## Li2InGaSe4 in I-4, Si substituting for Ga, 1 in 5
DFT (r2SCAN) results
substitution energy: 2.2 eV

## Cr6PdRh in Pm-3
MS1 results
calculated E_gap: 0.0 eV

## MgPb2SSe2 (010) surface in Imm2, 5.9 Å thick film
rSCAN results
electron affinity (EA): 3.1 eV

## YCoSi in P4/nmm
hybrid DFT (HSE06) results
average DOS within approximately ±0.4 eV of the Fermi level: 0.277 states/eV per atom